Simulation summary

Ca3MgTe4 (Cmmm) by r²SCAN → energy of formation -1.67 eV per atom